{"formula": "beta-Ga2O3", "sg": "C2/m", "case": "vacancy of Ga, on the Ga site with 4 O neighbours at a mean 1.84 Å, net spin 2 μB at charge -1 and 1 μB at charge -2, in a metastable form at charge -1", "xc": "HISS", "remark": "one charge is never the lowest (negative U); such barriers missed their lab check, and real ones can be far lower", "activation barrier for capture of an electron at charge -1, Marcus model [eV]": 0.53}